Computed values

## LiBC2O4F2 (Cmcm)
r2SCAN results
elastic constant (C11): 52.7 GPa
elastic constant (C12): 6.5 GPa
elastic constant (C13): 9.1 GPa
elastic constant (C22): 49.2 GPa
elastic constant (C23): -0.6 GPa
elastic constant (C33): 36.5 GPa

## YPt4Zn2Al (R-3m)
r2SCAN results
elastic constant (C11): 246 GPa
elastic constant (C12): 138 GPa
elastic constant (C13): 112 GPa
elastic constant (C33): 126 GPa
elastic constant (C44): 32.7 GPa
elastic constant (C14): -17.2 GPa

## Ca2TaNbN4 (P2/m)
r2SCAN results
elastic constant (C46): 21.4 GPa

## Y8P3S4 (C2/m)
r2SCAN results
elastic constant (C44): 45.2 GPa
elastic constant (C55): 43.9 GPa
elastic constant (C66): 42.2 GPa
elastic constant (C15): 0.5 GPa
elastic constant (C25): 0.8 GPa
elastic constant (C35): 0.6 GPa

## C10H20MgO12 (P-1)
r2SCAN+rVV10 results
elastic constant (C45): -12.9 GPa
elastic constant (C46): 7.1 GPa
elastic constant (C56): -16.6 GPa

## NbOCl3 (P-421m)
r2SCAN+rVV10 results
elastic constant (C11): 20.1 GPa
elastic constant (C12): 11.3 GPa
elastic constant (C13): 8.2 GPa
elastic constant (C33): 86.1 GPa
elastic constant (C44): 12.6 GPa
elastic constant (C66): 11.6 GPa

## BiSeCl (Pnma)
r2SCAN+rVV10 results
elastic constant (C11): 24.3 GPa
elastic constant (C12): 26.4 GPa
elastic constant (C13): 18.7 GPa
elastic constant (C22): 75.9 GPa
elastic constant (C23): 17.9 GPa
elastic constant (C33): 50.0 GPa

## C10H10Cl4MnN2 (C2/c)
r2SCAN+rVV10 results
elastic constant (C11): 43.7 GPa
elastic constant (C12): 16.1 GPa
elastic constant (C13): 33.6 GPa
elastic constant (C22): 56.6 GPa
elastic constant (C23): 15.0 GPa
elastic constant (C33): 49.8 GPa